Simulation summary

Q: What does r2SCAN+rVV10 give for a Ni_Pt center (next to 12 Pt) in Pt7Cu (#225) (1 in 28)?
A: The density of states within about 0.4 eV of the Fermi energy is 1.113 states/eV per atom.

Task: estimate the r2SCAN-L result for a Ga_Pd center in TaPd2 (#71) (1 in 18).
Answer: density of states within about 0.4 eV of the Fermi energy 0.555 states/eV per atom

Task: estimate the DFT-PBEsol result for an Al_Ga center (site 2 of 3) in Sr2Pt3AuGa4 (#21) (1 in 12).
Answer: density of states within about 0.4 eV of the Fermi energy 0.503 states/eV per atom

Q: What does DFT-PBEsol give for a neutral Ge_Ga center in LaZn2GaGe (#129) (40-atom cell)?
A: The density of states within about 0.4 eV of the Fermi energy is 0.282 states/eV per atom.

Task: estimate the DFT-r2SCAN result for Y6Ge3Se2Te (#12).
Answer: density of states within about 0.4 eV of the Fermi energy 0.185 states/eV per atom

Task: estimate the r2SCAN+D3(BJ) result for Ta2Zn3Al3 (Pmmm).
Answer: density of states within about 0.4 eV of the Fermi energy 0.286 states/eV per atom

Task: estimate the GFN1-xTB (tight binding) result for a neutral Se-on-S antisite (site 3 of 3) in Pt5S3Se6Te (P3m1) (45-atom cell).
Answer: density of states within about 0.4 eV of the Fermi energy 0.300 states/eV per atom

Task: estimate the DFT-r2SCAN result for CoPtSi (#129).
Answer: density of states within about 0.4 eV of the Fermi energy 0.788 states/eV per atom

Task: estimate the DFT-PBEsol result for ordered LaNi2In0.5Ga1.5 (#115).
Answer: density of states within about 0.4 eV of the Fermi energy 0.760 states/eV per atom

Q: What does DFT-PBEsol give for LuPtAl (#62)?
A: The density of states within about 0.4 eV of the Fermi energy is 0.461 states/eV per atom.

Task: estimate the DFT-r2SCAN result for a Hg_In center in MnAgIn2Te4 (#121) (1 in 8).
Answer: density of states within about 0.4 eV of the Fermi energy 0.272 states/eV per atom, spin polarisation near the Fermi level -59.45 %, net magnetic moment of the simulation cell (spin only) 17.62 Bohr magnetons and max. atomic spin moment ms 4.161 Bohr magnetons

Q: What does r2SCAN+rVV10+SOC give for WMoRu4Ir2 (Amm2)?
A: The density of states within about 0.4 eV of the Fermi energy is 0.674 states/eV per atom.

Task: estimate the optB88-vdW result for a Sn_Ge center (6-fold site) in ZrRh6Ge4 (#187) (12.5% Sn).
Answer: density of states within about 0.4 eV of the Fermi energy 0.482 states/eV per atom

Q: What does DFT-PBEsol give for an Au_Cu center in Pt7Cu2 (#162) (1 in 6)?
A: The density of states within about 0.4 eV of the Fermi energy is 1.117 states/eV per atom.

Q: What does DFT-r2SCAN give for a Fe_Ni center (site 2 of 3) in Co3Pd2Ni3 (#156) (8.33% Fe)?
A: The density of states within about 0.4 eV of the Fermi energy is 0.949 states/eV per atom, the spin polarisation near the Fermi level is -69.74 %, the net magnetic moment of the simulation cell (spin only) is 37.11 Bohr magnetons and the max. atomic spin moment ms is 3.213 Bohr magnetons.

Task: estimate the DFT-r2SCAN result for a neutral v_Sn center in Y5SnSi2 (#140) (32-atom cell).
Answer: density of states within about 0.4 eV of the Fermi energy 0.944 states/eV per atom

Q: What does r2SCAN+rVV10 give for VTa4NbC6 (#156)?
A: The density of states within about 0.4 eV of the Fermi energy is 0.342 states/eV per atom.

Task: estimate the DFT-PBEsol result for a Pb_Bi center in Au2SnBi (#187) (1 in 8).
Answer: density of states within about 0.4 eV of the Fermi energy 0.406 states/eV per atom

Q: What does DFT-HSE06 give for a neutral Bi vacancy in La2Pd2Bi (P4/mbm) (30-atom cell)?
A: The density of states within about 0.4 eV of the Fermi energy is 0.492 states/eV per atom.

Task: estimate the DFT-r2SCAN result for a W_Zr center in MAX-phase Zr2InN (25% W).
Answer: density of states within about 0.4 eV of the Fermi energy 0.461 states/eV per atom

Q: What does r2SCAN-L give for MoSnS4 (Pmmn)?
A: The density of states within about 0.4 eV of the Fermi energy is 0.417 states/eV per atom.

Task: estimate the DFT-HSE06 result for a P_Si center (site 2 of 6) in GeSi3C3Sn (#156) (16.7% P).
Answer: density of states within about 0.4 eV of the Fermi energy 0.101 states/eV per atom

Q: What does DFT-HSE06 give for a Sr_Np center in NpH3 (#164) (1 in 12)?
A: The density of states within about 0.4 eV of the Fermi energy is 0.121 states/eV per atom, the spin polarisation near the Fermi level is -22.09 %, the net magnetic moment of the simulation cell (spin only) is 4.696 Bohr magnetons and the max. atomic spin moment ms is 3.050 Bohr magnetons.

Q: What does r2SCAN+rVV10 give for a Mg_Sr center in cubic perovskite SrFeO3 (1 in 7)?
A: The density of states within about 0.4 eV of the Fermi energy is 0.167 states/eV per atom, the spin polarisation near the Fermi level is 11.47 %, the net magnetic moment of the simulation cell (spin only) is 27.46 Bohr magnetons and the max. atomic spin moment ms is 3.320 Bohr magnetons.